Calculated properties

Within r2SCAN+rVV10, a C atom (in C10H24MoN3; bonded to 3 H and C; one of 6 alike) of the adsorbed product of the step O-H* + Mo(NtBu)2(NMe2)2 → O-Mo(NtBu)2(NMe2)* + HNMe2 on hydroxylated α-Al2O3(0001), with 15.3 bridging OH per nm² (coverage 0.73 per nm²) (remark: the product may have lower forms) is found to have a bond length C-H of 1.09 Å, a bond length C-C of 1.53 Å and a height above the adsorbate-free surface's top heavy atom of 3.1 Å.
Within r2SCAN+rVV10, a C atom (bonded to 3 H and C; one of 4 alike) of intact adsorbed Hf(OEt)4 on α-cristobalite SiO2 (101) with silanol number α_OH = 4.9 nm⁻² (single silanols) (adsorbate coverage of 0.61 per nm²) (remark: at best metastable, as a reacted form is lower) is found to have a bond length C-H of 1.09 Å, a bond length C-C of 1.52 Å and a height above the adsorbate-free surface's top heavy atom of 3.3 Å.
A C atom (bonded to H, C and 2 Co) of intact adsorbed dicobalt hexacarbonyl tert-butylacetylene on bare Rh(111) (coverage 1.01 per nm²) was studied in r2SCAN+rVV10 (remark: at best metastable, as a reacted form is lower), where its bond length C-H equals 1.08 Å, its bond length C-C equals 1.33 Å, its shortest bond length C-Co equals 1.94 Å, its longest bond length C-Co equals 1.95 Å and its height above the adsorbate-free surface's top heavy atom equals 3.6 Å.
Within r2SCAN+rVV10, a C atom (bonded to 3 H and C) of intact adsorbed BuSH on amorphous HfO2 bearing 6.7 OH groups per square nanometer (adsorbate coverage of 0.84 per nm²) (remark: one small patch, and a learned potential made the glass) is found to have a bond length C-H of 1.09 Å, a bond length C-C of 1.52 Å and a height above the adsorbate-free surface's top heavy atom of 1.0 Å.
A C atom (in CH3O3S; bonded to 3 H and S) of reacted MeSO3H (split into CH3O3S (on Si) and H (on N)) on NH2/NH-terminated a-Si3N4 (4.3 NH2 nm⁻², 4.3 NH nm⁻²) (adsorbate coverage of 0.86 per nm²) was studied in r2SCAN+rVV10 (remark: one small patch, and a learned potential made the glass; the surface is metastable, as it has a lower form; other products may be lower), where its bond length C-H equals 1.09 Å, its bond length C-S equals 1.77 Å and its height above the adsorbate-free surface's top heavy atom equals 2.5 Å.
Within r2SCAN+rVV10, a C atom (in C3H7Si; bonded to 3 H and C) of reacted Si(nPr)Cl3 (split into C3H7Si (on Mo) and 3 × Cl (on Mo)) on adsorbate-free Mo(110) (adsorbate coverage of 0.89 per nm²) (remark: other products may be lower) is found to have a bond length C-H of 1.09 Å, a bond length C-C of 1.52 Å and a height above the adsorbate-free surface's top heavy atom of 5.7 Å.
A C atom (in C10H8Co; bonded to H, 2 C and Co; one of 8 alike) of reacted CoCp2 (split into C10H8Co (on Co) and 2 × H (on Co)) on adsorbate-free Co(0001) (adsorbate coverage of 1.19 per nm²) was studied in r2SCAN+rVV10 (remark: other products may be lower), where its bond length C-H equals 1.08 Å, its shortest bond length C-C equals 1.42 Å, its longest bond length C-C equals 1.45 Å, its bond length C-Co equals 2.03 Å and its height above the adsorbate-free surface's top heavy atom equals 2.8 Å.
A C atom (bonded to H, 2 C and Sn) of gaseous tris(dimethylamido)(isopropyl)tin (Sn(iPr)(NMe2)3) (free gas-phase molecule) was studied in r2SCAN+rVV10, where its bond length C-H equals 1.09 Å, its bond length C-C equals 1.53 Å and its bond length C-Sn equals 2.17 Å.
Within r2SCAN+rVV10, a C atom (bonded to 3 H and O; one of 4 alike) of intact adsorbed Hf(OMe)4 on adsorbate-free Ru(0001) (adsorbate coverage of 0.99 per nm²) is found to have a bond length C-H of 1.09 Å, a bond length C-O of 1.40 Å and a height above the adsorbate-free surface's top heavy atom of 4.8 Å.
A C atom (in C10H28N5Ta; bonded to 3 H and N; one of 9 alike) of reacted Ta(NMe2)5 (split into C10H28N5Ta (on Ir and O) and 2 × H (on Ir)) on O-covered Ir(111) (0.25 ML, fcc sites, 2×2) (adsorbate coverage of 0.98 per nm²) was studied in r2SCAN+rVV10 (remark: other products may be lower), where its bond length C-H equals 1.09 Å, its bond length C-N equals 1.48 Å and its height above the adsorbate-free surface's top heavy atom equals 2.8 Å.
Within PBEsol at r2SCAN's lattice, a pair made of H in an interstitial position and interstitial C in carbon (#227) (defect charge +1, Cs point symmetry) is found to have a bond length C-H (at the defect) of 1.028 Å.
Within r2SCAN+rVV10, a C atom (bonded to 3 H and N; one of 2 alike) of gaseous (ethyldimethylamine)trihydridoaluminium (AlH3(NEtMe2)) (isolated molecule) is found to have a bond length C-H of 1.09 Å and a bond length C-N of 1.48 Å.
Within r2SCAN+rVV10, a C atom (bonded to H, 2 C and Co, and to Ti of the surface; C-C 1.45 Å, C-Co 2.00 Å, C-surface Ti 2.45 Å) of intact adsorbed CoCp2 on clean C54 TiSi2(001) surface (adsorbate coverage of 0.64 per nm²) (remark: the thin slab distorts; the surface is metastable, as it has a lower form; partly dissociated, with a bond stretched by over 18%) is found to have a bond length C-H of 1.11 Å and a height above the adsorbate-free surface's top heavy atom of 2.4 Å.
A pair made of H in an interstitial position and C in an interstitial position in diamond cubic elemental silicon (charge state -1, C1 symmetry) was studied in HSE06 at r2SCAN's lattice, where its bond length C-H (at the defect, 64-site cell, one k-point) equals 1.104 Å.
A C atom (in CHO; bonded to H and O, and to Co of the surface) of reacted HCOOH (split into OH (on Si) and CHO (on Co and Si)) on adsorbate-free CoSi2(111) cut to expose an intact Si-Co-Si sandwich layer (adsorbate coverage of 0.91 per nm²) was studied in r2SCAN+rVV10 (remark: other products may be lower), where its bond length C-H equals 1.09 Å, its bond length C-O equals 1.31 Å, its bond length C-Co (to the surface) equals 1.84 Å and its height above the adsorbate-free surface's top heavy atom equals 1.3 Å.
Within r2SCAN+rVV10, a C atom (in C6H6N; bonded to H and 2 C, and to W of the surface; C-C 1.46 to 1.47 Å, C-surface W 2.18 Å; one of 3 alike) of the adsorbed product of the step aniline → NHPh* + H* (aniline dissociates at a bond to H) on bare W(110) (coverage 0.88 per nm²) (remark: the product may have lower forms) is found to have a bond length C-H of 1.08 Å and a height above the adsorbate-free surface's top heavy atom of 2.3 Å.